Crystal; Symmetry; Case; Functional; Calculated bandgap [eV]
GaAlPSb; R3m, no. 160; (112̄0) surface, 4.1 Å thin film; GGA-PBE; 1.67